Computed values

r2SCAN meta-GGA run on ZrWO4 (#7) (remark: doubtful: the cell and its end members may not have kept one structure) finished: energy of mixing ΔE_mix (reference states: ZrO2 and WO2, both in space group P21/c) = 70.10 meV/atom